First-principles data

LaMg2PtSn [I4mm] by DFT-r2SCAN → spectral width of the indefinite-permittivity range 0.00 eV, mean ε2 over 800–2500 nm (interband only, no Drude term) 25
Bi3Cu2Sb3O14 [R-3m] by DFT-r2SCAN → V/N 12.7 Å³/atom
WCrIr2 [I4/mmm] by DFT-r2SCAN → resistivity × MFP, worst axis 12.9 ×10⁻¹⁶ Ω m²
Fe3Cr2Ti(PO4)6 [P1] by r2SCAN+U → V/N 12.0 Å³/atom
Er3BeCrS7 [P6_3] by DFT-r2SCAN → elastic constant C11 105 GPa, elastic constant C12 22.1 GPa, elastic constant C13 36.8 GPa, elastic constant C33 133 GPa, elastic constant C44 47.8 GPa
Li2Nd2Si3 [Cmcm] by DFT-r2SCAN → reflectivity for light of wavelength 450 nm 44 %, reflectivity for light of wavelength 550 nm 50 %, reflectivity for light of wavelength 633 nm 51 %, reflectivity for light of wavelength 650 nm 50 %
Ag9AlS6 [P1] by r2SCAN shifted to the HSE06 gap → RI at 589 nm (vibration direction 7° from b) 2.98, n (λ = 589 nm, E at 34° to a) 3.01, refractive index (589 nm, 26° from c) 3.10
CaVF6 [P-1] by r2SCAN+U → formation energy per atom -3.50 eV per atom
Mg2NiSn2 [I4_1/amd] by DFT-r2SCAN → resistivity × MFP, worst axis 23.1 ×10⁻¹⁶ Ω m²
Sr2La4Sn3O2 [I4/mmm] by DFT-r2SCAN → reflectivity for light of wavelength 450 nm 43 %, reflectivity for light of wavelength 550 nm 40 %, reflectivity for light of wavelength 633 nm 37 %, reflectivity for light of wavelength 650 nm 37 %
CsErNb6Br18 [P-31c] by DFT-HSE06 (remark: 4f levels left out) → computed minimum direct band gap 1.37 eV
BaLa2F8 [P4/mmm] by DFT-r2SCAN → electron DOS effective mass 5.3 m_e, electron effective density of states (Nc) at room temperature 3e+20 per cm³, ΔE to next CB 0.03 eV, effective mass of a hole (m*_h) 4.1 m_e, hole density-of-states effective mass 5.4 m_e, hole effective density of states (Nv) at room temperature 3.1e+20 per cm³